Compound  Symmetry  Case  Functional  Mean nearest-neighbour (NN) spacing [Å]  Vertical distance between the film's topmost and bottommost nuclei [Å]  Shortest interatomic distance [Å]
W2Co2BAs  Pmn21  (100) surface, 6.8 Å film  PBEsol  2.142  5.692  1.934